First-principles data

Ca₃ScSe₄ [Cmmm, no. 65]; DFT (r2SCAN); volume 24.3 Å³ per atom
Ag₂CuF₆ [P2₁/c, no. 14]; r2SCAN+U; volume 14.7 Å³ per atom
Y₂Ga [I4/mcm, no. 140]; DFT (r2SCAN); volume 27.4 Å³ per atom
V₃O₂F₆ [P1̄, no. 2]; r2SCAN+U; volume 11.6 Å³ per atom
LiUZrS₄ [Imma, no. 74]; DFT (r2SCAN); volume 23.7 Å³ per atom
SrIr₂Al₂ [P4/nmm, no. 129]; DFT (r2SCAN); volume 18.9 Å³ per atom
C₁₂H₁₀Eu₂O₁₆ [P1̄, no. 2]; r2SCAN+rVV10; volume 10.0 Å³ per atom
Tl₃AgS₂ [C2/m, no. 12]; r2SCAN+rVV10; volume 27.3 Å³ per atom
Na₂Cr₃Te₂Se₄ [C2/m, no. 12]; DFT (r2SCAN); volume 23.6 Å³ per atom
Na₂MnGeCl₆ [R3, no. 146]; r2SCAN+U; volume 24.1 Å³ per atom
Ti2AuIn [P4/mmm]; DFT (r2SCAN); volume 18.1 Å³ per atom
Mg₃Pt₁₂In [P4/mmm, no. 123]; DFT (r2SCAN); volume 15.4 Å³ per atom
La₁₂Ni₆Ga [Im3̄, no. 204]; DFT (r2SCAN); volume 27.6 Å³ per atom
CsAgBaCl₄ [P2₁/m, no. 11]; r2SCAN+rVV10; volume 31.4 Å³ per atom
KZn2PuCl8 [R-3]; r2SCAN+rVV10; volume 26.5 Å³ per atom
RbCaPuCl₆ [P3̄1c, no. 163]; r2SCAN+U; volume 34.8 Å³ per atom
Rb₂BiPuO₆ [Fm3̄m, no. 225]; r2SCAN+U; volume 16.3 Å³ per atom
Hf6CN5 [C2/m]; DFT (r2SCAN); volume 11.8 Å³ per atom
CaPdGa₄ [Cmcm, no. 63]; DFT (r2SCAN); volume 18.4 Å³ per atom
Pd2TiGe [I4/mmm]; DFT (r2SCAN); volume 14.9 Å³ per atom
K₆HgF₈ [R3̄, no. 148]; DFT (r2SCAN); volume 17.9 Å³ per atom
La₄NiRh₂ [Fdd2, no. 43]; DFT (r2SCAN); volume 28.2 Å³ per atom
HfTiW₁₄ [Cmmm, no. 65]; DFT (r2SCAN); volume 16.1 Å³ per atom
LaSeF [P6̄m2, no. 187]; DFT (r2SCAN); volume 21.4 Å³ per atom